[DFT-r2SCAN] Tb4Ni3Rh [#25]: G-modulus = 21 GPa, E = 59 GPa
[DFT-r2SCAN] Ti3Se [#63]: G-modulus = 68 GPa, E = 176 GPa
[DFT-r2SCAN] hexagonal YPdAl: G-modulus = 27 GPa, E = 74 GPa
[DFT-r2SCAN] Sr3Cr2S6 [#167]: G-modulus = 37 GPa, E = 93 GPa
[DFT-r2SCAN] Na2GeS3 [P21/c]: G-modulus = 13 GPa, E = 32 GPa
[DFT-r2SCAN] Mn24Al5 [I-43m]: G-modulus = 61 GPa, E = 144 GPa
[r²SCAN+rVV10] Nd2Sb [I4/mmm]: G-modulus = 36 GPa, E = 90 GPa
[DFT-r2SCAN] Nd3TmO6 [#148]: G-modulus = 55 GPa, E = 145 GPa
[DFT-r2SCAN] beryllium diboride [#63]: G-modulus = 171 GPa, E = 387 GPa; vs lab value: BeB2 (P6/mmm): shear modulus 154 GPa (ceramic, contains a small amount of Be2B, sample density 2.25 g/cm3)
[DFT-r2SCAN] ordered Mg0.4Cd0.6Se [#36]: G-modulus = 16 GPa, E = 43 GPa
[DFT-r2SCAN] MgHg2Cd2Te5 [#8]: G-modulus = 14 GPa, E = 37 GPa
[r²SCAN+rVV10] LiMgAlH6 [#150]: G-modulus = 35 GPa, E = 85 GPa
[DFT-r2SCAN] Co7Ni2 [#63]: G-modulus = 95 GPa, E = 250 GPa
[DFT-r2SCAN] Ti4NbGe3 [P-31m]: G-modulus = 80 GPa, E = 203 GPa
[DFT-r2SCAN] Ca3CoIrO6 [R-3c]: G-modulus = 46 GPa, E = 124 GPa
[DFT-r2SCAN] Zr2TlIn [#123]: G-modulus = 50 GPa, E = 128 GPa
[r²SCAN+rVV10] Sc2TeI2 [#166]: G-modulus = 12 GPa, E = 32 GPa
[r²SCAN+rVV10] CuGa5Te8 [#111]: G-modulus = 23 GPa, E = 57 GPa
[DFT-r2SCAN] Sr2IrGa [#38]: G-modulus = 21 GPa, E = 54 GPa
[r²SCAN+U] CaMnB2O5 [#14]: G-modulus = 45 GPa, E = 118 GPa
[DFT-r2SCAN] lead diselenide [#227]: G-modulus = 12 GPa, E = 31 GPa
[DFT-r2SCAN] Ca2NiSi [#160]: G-modulus = 14 GPa, E = 38 GPa
[DFT-PBEsol] RhAs [Pnma]: G-modulus = 69 GPa, E = 183 GPa
[r²SCAN+rVV10] Ba2S3 [#109]: G-modulus = 18 GPa, E = 46 GPa